DFT results

At the r²SCAN with HSE06 band edges level, the O self-interstitial in Ba4Nb2TeO12 (space group R3m, rhombohedral) (remark: further charges may be stable) shows a (+/0) level relative to the valence band maximum of 1.21 eV, a (+/0) level's depth below the conduction band minimum of 3.22 eV, a (0/2-) level relative to the valence band maximum of 2.53 eV and a (0/2-) level's depth below the conduction band minimum of 1.90 eV.
At the r²SCAN+rVV10 level, a chemically disordered alloy of HgMgS (Hg fraction 0.364) (space group F-43m, cubic) shows an E_f of -1.11 eV/atom.
At the DD-RSH-CAM level, a substitutional Se impurity at the O site in ferroelectric orthorhombic hafnium dioxide (position 4a, x/a = 0.13, y/b = 0.43, z/c = 0.36) shows a (4+/2+) level relative to the valence band maximum of 1.99 eV, a (4+/2+) level's depth below the conduction band minimum of 5.20 eV, a (2+/0) level relative to the valence band maximum of 2.80 eV and a (2+/0) level's depth below the conduction band minimum of 4.39 eV.
According to r²SCAN with HSE06 band edges, Rb3PdH5 (space group P4/mbm, tetragonal) (remark: only lower bounds) has an n-type doping limit (E_CBM − E_F) of 0.32 eV.
According to r2SCAN, the (103) surface of CaZn2Si2 (space group I4/mmm) (ending in Zn over Si) has a surface energy of 0.72 J/m2.
According to r²SCAN+rVV10, C12H18Al2Cl6S2 (space group C2/c, monoclinic) has a volume per atom of 12.9 Å³ per atom.
At the r²SCAN+rVV10 with HSE06 band edges level, the Sb vacancy in AlSb (aluminium antimonide) (space group F-43m, cubic) (remark: further charges may be stable) shows a zero-phonon line for electron capture in charge state 0 of 0.96 eV, a structural relaxation energy after a defect of charge 0 captures an electron of 0.38 eV, a mean phonon energy of the q → q − 1 electron-capture transition with q = 0 of 20 meV, a HR factor S, lower limit (e⁻ capture, charge state 0) of 18.8, a classical activation energy for non-radiative electron capture by a centre of charge 0 of 0.21 eV and a peak emission energy E_em for electron capture at charge 0 (if radiative) of 0.57 eV.
At the r²SCAN with HSE06 band edges level, a P-on-Ga antisite defect in GaAl2P3 (space group Cc, monoclinic) shows a number of unpaired electrons per defect of charge +2 of 0.00, a number of unpaired electrons per defect of charge +1 of 1, a number of unpaired electrons per defect of charge 0 of 0.00 and a number of unpaired electrons per defect of charge -1 of 1.